First-principles data

Formula & Symmetry & System & Functional & Remark & Result \\
\hline
Si(100)-(2×1) with H-Si-Si-H surface dimers (one H per dimer atom) & - & reaction MoO2Br2 → MoO2Br* + Br* (opening one of the surface's Si-Si bonds), 1.18 nm² periodic slab model & r2SCAN+rVV10 & - & Mo–Si separation at the saddle point for the bond that forms 2.81 Å; Br–Si separation at the saddle point for the bond that forms 2.48 Å; d$_{TS}$(Mo–Br) of the bond cleaved in the reaction 2.72 Å; Si-Si separation in the transition state, bond broken in the reaction 2.79 Å; lower limit of the transition-state imaginary frequency 130 1/cm \\
non-crystalline In-Ga oxide of metal composition In:Ga = 1:1 & - & In atom (neighbours O at 2.12, 2.14, 2.22, 2.24, 2.31 and 2.44 Å; nearest metal In at 3.10 Å; 4.93 Å from the defect) at an O vacancy (charge +1; the missing O was bonded to 1 In and 2 Ga; nearest metals Ga at 1.7 Å, Ga at 1.7 Å, In at 2.6 Å, In at 3.6 Å and In at 3.9 Å) & LAK on r2SCAN geometries & a learned potential made the glass; this form is never the stable one in HSE06 & local s spin magnetization inside the PAW sphere 0.005 electrons; α minus β p-electron population in the atom's PAW sphere 0.002 electrons; d spin density integrated over the atom's PAW sphere 0.001 electrons \\
wurtzite ZnO co-doped with Na (4.17% of cation sites) and Sc (4.17% of cation sites) & - & zero stress, one Zn$_{44}$Na$_{2}$Sc$_{2}$O$_{48}$ special quasirandom structure (SQS) & r2SCAN+rVV10 & not checked against measurements & lattice constant a 3.251 Å; unit-cell parameter c 5.199 Å \\
cyclo[CH2CH2CH2CH2CH2] adsorbed on Si-terminated C49-TiSi2(021) (axes a < c < b) & - & - & rev-vdW-DF2 & this method missed its lab check on binding energies & ΔG of adsorption at 200 °C and a pressure of 10 Pa, harmonic adsorbate model 0.76 eV; ΔG of adsorption at 300 °C and a pressure of 10 Pa, harmonic adsorbate model 0.98 eV; ΔG of adsorption at 400 °C and a pressure of 10 Pa, harmonic adsorbate model 1.20 eV \\
CN_ad → C$_{ad}$ + N_ad on the (211) surface of Ir & - & - & harmonic transition-state theory on r2SCAN+rVV10//rev-vdW-DF2 & the same calculation in rev-vdW-DF2 missed its lab check on barriers & log10(k$_{f}$/s⁻¹) at 200 °C 0.5; log10(k$_{f}$/s⁻¹) at 300 °C 2.7; log10(k$_{f}$/s⁻¹) at 400 °C 4.2; lg(k$_{rev}$/s⁻¹) at 300 °C, site-normalised, unit coverages 0.9 \\
amorphous Si$_{3}$N$_{4}$ with surface densities of 4.3 NH$_{2}$ and 4.3 NH per nm² & - & reaction N-H* + MoO2(acac)2 → N-MoO2(acac)* + Hacac (MoO2(acac)2 = bis(acetylacetonato)dioxomolybdenum) at a full inhibitor layer of acetylacetone (enol) (bound by Hacac + NH2* → C5H7O2* + NH3; 3.4 per nm²), supercell area 1.16 nm², p$_{gas}$ = 10 Pa & transition-state theory on rev-vdW-DF2//r2SCAN+rVV10 & not checked against measurements; crowded by its periodic images; from a constrained structure, not a true saddle; its edge-sharing tetrahedra may be unusually reactive; one patch of a glass that a learned potential made; the final products' energy is unknown; the slab has a lower form; with estimated vibrations & log10 of the net rate per site in s⁻¹ at 150 °C, ignoring competing reactions -48.2; log10 of the net rate per site in s⁻¹ at 250 °C, ignoring competing reactions -39.6; log10 of the net rate per site in s⁻¹ at 350 °C, ignoring competing reactions -33.7 \\
3C-silicon carbide & - & N interstitial, 3C polytype, charge +2, spin 1/2, about C2v symmetry, nucleus: Si with 4 C at 1.86 to 1.89 Å, 4.38 Å from the atom with the most spin, mean of 4 alike & DD-PBE0 on HSE06 geometries & - & Voronoi atomic spin population ρ 0.005 electrons \\
a random zinc-blende ZnSe0.5Te0.5 alloy & - & - & r2SCAN meta-GGA & - & lattice constant a 5.893 Å; mean d(Se-Zn) 2.483 Å; mean d(Te-Zn) 2.625 Å \\
Ru(0001) (clean surface) & - & reaction Hf(NO3)4 → HfN4O12* (with its ring open) at a full inhibitor layer of butanethiol (bound by BuSH → C4H9S* + ½ H2; 5.7 per nm²), 1.57 nm² periodic slab model & optB88-vdW//r2SCAN+rVV10 & not checked against measurements; an unconfirmed saddle; the inhibitors move aside, over an unknown barrier & transition-state level, with the zero of energy at the separated reactants 1.70 eV \\
monoclinic ZrO2 & P21/c & Hf on Zr's site, charge 0, atom: Zr with 7 O at 2.05 to 2.28 Å, 3.9 Å from the defect & HSE06 ΔSCF on r2SCAN geometries & such values missed their lab check, which had only other elements & Zr 3d XPS chemical shift relative to the defect-free host -0.01 eV \\
Ga$_{2}$O$_{3}$ (amorphous) & - & Ga atom (bonded to 4 O at 1.80 to 1.94 Å), undefected host, quenched structure no. 1 & HSE06 on r2SCAN geometries & such values missed their lab check; a learned potential made the glass & ⁷¹Ga C_Q -13.0 MHz \\
hexagonal cadmium sulfide & - & Zr replacing Cd & DD-RSH-CAM & - & shortest Zr–S separation, defect charge +2 2.42 Å; displacement of Zr from the lattice site in charge state +2 0.04 Å; shortest Zr–S separation, defect charge +1 2.48 Å; displacement of Zr from the lattice site in charge state +1 0.06 Å \\